Compound & System & Method & Remark & Lasting energy change (of the relaxed slab and whatever left it, at rest, over the untouched slab and the free projectile) [eV] \\
\hline
amorphous SiO2 with 2.1 OSiMe3 and 2.1 OH per nm² & one impact of a neutral 25 eV Ar atom, incident along the normal, aimed at a point 0.1 Å from the highest Si atom, on a line that passes 1.55 Å from H 1.8 Å above the top and 1.67 Å from H 1.9 Å above the top, slab at 0 K & RPBE on r2SCAN geometries & not checked against measurements; a longer run might end differently; one trajectory, not a mean; a learned potential made the glass & 3.56 \\